Simulation summary

| Formula | Case | Method | Instantaneous restoring force experienced by Cl at time 10.45 fs [eV/Å] | Instantaneous restoring force experienced by Cl at time 22.91 fs [eV/Å] | Instantaneous restoring force experienced by Cl at time 37.57 fs [eV/Å] | Instantaneous restoring force experienced by Cl at time 55.09 fs [eV/Å] | Instantaneous restoring force experienced by Cl at time 72.19 fs [eV/Å] | Instantaneous restoring force experienced by Cl at time 99.52 fs [eV/Å] |
|---|---|---|---|---|---|---|---|---|
| Cl/GaAs(110) at a coverage of 1.5 atoms/nm² on the initially bare surface | recoil ejection of Cl from the surface, kick along the outward normal to the Cl atom, which has 1 Cl-Ga bond to the surface and is outermost, 1.35 nm² cell at 0 K, one trajectory after a recoil of 4.538 eV | r²SCAN molecular dynamics | 1.94 | 1.91 | 1.46 | 1.08 | 0.62 | 0.34 |